Calculated properties

crystal, symmetry, system, functional, remark, result
ferroelectric orthorhombic hafnium(IV) oxide, -, Ta replacing Hf complexed with Al replacing Hf (Ta_{Hf}–Al_{Hf}), r2SCAN meta-GGA, some electrons of Al_Hf–Ta_Hf(-6) may be the host's own; Al_Hf–Ta_Hf(-6) may not be converged, metastable ε(7-/6-) − Ev 5.26 eV
wurtzite ZnO, P63mc, Li on Zn's site next to N on O's site, r2SCAN meta-GGA, -, metastable ε(0/1+) − Ev -0.19 eV; metastable ε(1-/0) − Ev 0.29 eV